Calculated properties

1. Gd$_3$CuO$_6$ (gadolinium copper oxide) (P$\bar{1}$, #2): r2SCAN+U, with HSE06's ε∞ static dielectric constant ε$_0$ 15.5
2. Cu4MnS4 (I-42m), (001) surface: DFT-r2SCAN surface energy σ 0.37 J m⁻²
3. Ge1 Sc4 Se3 (I4/mmm, #139): DFT-r2SCAN E$_p$,mid/E$_p$,max of the three principal plasma energies 1, integrated solar absorptance A$_{sol}$ of an optically flat surface 57 %, visible light transmission (VLT) at 200 nm film thickness 0.00 %, plasmonic quality factor −ε$_1$/ε$_2$ at 555 nm 0.00, optical reflectivity at a wavelength of 555 nm 35 %, absolute reflectance anisotropy between polarizations at 555 nm 2 points
4. GeSe$_2$ (germanium diselenide) (I$\bar{4}$2d, #122): DFT-r2SCAN lattice thermal conductivity along the a axis at 300 K from the Boltzmann transport equation with r2SCAN 3.42 W m-1 K-1, lattice contribution to the thermal conductivity along b at 300 K (Boltzmann transport, r2SCAN meta-GGA) 3.42 W m-1 K-1, phonon thermal conductivity along the c axis at 300 K from r2SCAN Boltzmann transport calculations 4.57 W m-1 K-1, mean free path above which phonons carry half of the heat at 300 K (Boltzmann transport, r²SCAN) 29.2 nm, lattice contribution to the thermal conductivity at 300 K (directional average, single isotope per element, r2SCAN + BTE) 3.93 W m-1 K-1, fractional four-phonon contribution to the inverse lifetime of heat-carrying phonons at 300 K from Boltzmann transport theory at the r2SCAN level 13.9 %
5. Y$_2$FeCrO$_6$ (yttrium iron chromium oxide) (P2$_1$/c, #14): DFT-HSE06 computed min. direct gap 3.08 eV
6. Ba-Zn-In compound Ba$_2$ZnIn$_7$ (P4mm, #99): r2SCAN+rVV10, from the optical spectrum conduction-electron plasma energy 4.17 eV
7. Ta-Ru compound Ta$_4$Ru (R$\bar{3}$m, #166), spin-orbit: if heavy: the bands' velocities (r2SCAN, with PBEsol's spin-orbit correction) intraband plasma energy at the r2SCAN level 5.05 eV
8. zeta-phase Ta$_4$C$_3$: DFT-r2SCAN G-modulus 189 GPa, Young modulus 469 GPa